First-principles data

rhombohedral Pb4SnS4Se [R-3m]
functional: DFT (PBEsol)
formation energy from the elements: -0.5 eV per atom

monoclinic InAlP2 [C2/m]
functional: MS-B86bl
cell volume per atom: 18 Å3/atom

tetragonal IrCoNi2Si2 [P4mm]
functional: HSE06 hybrid DFT
remark: doubtful: the run may have ended in a false, metastable or unconverged electronic or spin state
softest optical mode frequency at q = 0 (negative if unstable): -491.7 1/cm

tetragonal LuSeF [P4/nmm]
functional: rev-vdW-DF2
formation energy from the elements: -2.8 eV per atom